DFT results

CuIrO6Sr3(110) surface (C2/c), outermost layer SrO, subsurface O, from the bulk band edges
functional: DFT-r2SCAN
ionization potential: 3.34 eV

GeLi2O3 (Cmc2_1), Ge-site Sb
functional: DD-RSH-CAM
transition level ε(+1/-1) measured from the VBM: 5.41 eV
transition level ε(+1/-1) measured down from the CBM: 2.68 eV

Ba2C6CaN6O6 (R-3), H interstitial
functional: DFT-HSE06
transition level ε(+1/-1) measured from the VBM: 3.86 eV
transition level ε(+1/-1) measured down from the CBM: 2.17 eV

Bi3Al5O12 (Ia-3d), O vacancy, in the growth that favours it most
functional: r2SCAN with HSE06 band edges
remark: further charges may be stable
formation energy (charge +2, Fermi level at VBM): -1.41 eV
formation energy (charge +1, Fermi level at VBM): 1.30 eV
formation energy (charge 0, Fermi level at VBM): 3.57 eV
formation energy (charge -1, Fermi level at VBM): 7.08 eV
formation energy (charge -2, Fermi level at VBM): 10.26 eV

Ho2AlSi2 (Immm), (011) surface, ending in half a plane of Al over HoSi
functional: DFT-r2SCAN
isotropic part of the surface stress tensor (positive for tension): 0.8 N/m

MgO5Sn2 (Cmcm), Mg-site Al
functional: DFT-HSE06
transition level ε(+1/0) measured from the VBM: 3.55 eV
transition level ε(+1/0) measured down from the CBM: 0.05 eV

Ba6Te3SeS2 (C2/m), La on Ba's site, site 4i at 0.24 0 0.73
functional: r2SCAN+rVV10 with HSE06 band edges
transition level ε(+1/0) measured from the VBM: 2.31 eV
transition level ε(+1/0) measured down from the CBM: 0.04 eV

bixbyite In2O3 (Ia-3), Zr on In's site, site 24d at 0.28 0 0.25, in the growth that favours it most
functional: r2SCAN with HSE06 band edges
remark: Its formation energy is below zero at every Fermi level, so either the crystal takes up this defect in bulk, or a competing phase that would limit it isn't listed
ΔH_f (E_F = E_VBM + E_g/2): -1.52 eV

BrCa2N(10-11) surface (R-3m), outermost layer half a plane of Br, subsurface Ca, from the bulk band edges
functional: DFT-HSE06
ionization potential: 5.12 eV

As2Se3 (P-3m1), (0001) surface, ending in Se over As
functional: r2SCAN+rVV10
out-of-plane displacement of outer selenium atoms (positive away from the slab centre): 0.01 angstrom

As7Ga8Sb (F-43m), Ga vacancy, site 16e, (x, y, z) = (0.13, 0.13, 0.13), μ limit with the lowest defect E_form
functional: r2SCAN with HSE06 band edges
formation energy (charge +1, Fermi level at VBM): 2.03 eV
formation energy (charge -2, Fermi level at VBM): 3.30 eV
formation energy (charge -3, Fermi level at VBM): 4.23 eV

Al4O8Ti (C2/m), Ti-site Gd
functional: r2SCAN with HSE06 band edges
remark: further charges may be stable
zero-phonon line energy E_ZPL for capture of an electron by the defect with charge 0: 2.56 eV
Franck–Condon shift for electron capture at charge 0: 1.50 eV
mean energy of the phonons coupled to electron capture by a center of charge 0: 69 meV
S (Huang–Rhys, lower bound) for e⁻ capture at q = 0: 21.9
classical energy barrier to non-radiative electron capture by the defect in charge state 0: 0.19 eV
free-to-bound emission peak (radiative electron capture, initial q = 0): 1.06 eV

AlP3Sr3 (Cmce), P vacancy, on the 16g position, fractional coordinates 0.16, 0.2, 0.62
functional: r2SCAN+rVV10 with HSE06 band edges
remark: further charges may be stable
PL FWHM (300 K, electron capture, initial charge +2): 0.36 eV

HgMg2Se3 (Cc), Hg-site Tm
functional: r2SCAN+rVV10 with HSE06 band edges
remark: 4f levels left out
transition level ε(+1/0) measured from the VBM: 2.17 eV
transition level ε(+1/0) measured down from the CBM: 0.03 eV

AuGaS2 (Cc), S-site Cl, 4a site, fractional coordinates 0.26, 0.17, 0.77, growth limit where the defect forms most readily
functional: r2SCAN with HSE06 band edges
remark: further charges may be stable
formation energy (charge +1, Fermi level at VBM): 0.67 eV
formation energy (charge -1, Fermi level at VBM): 3.27 eV

Ag3As0.5P0.5O4 (P-43n), disordered solid solution
functional: DFT-r2SCAN
remark: The cell didn't keep the structure that is given, since the atoms of one kind of site moved 0.28 Å together, so its values are those of a distorted form
mean bond length d_av(As–O): 1.70 angstrom
mean bond length d_av(P–O): 1.55 angstrom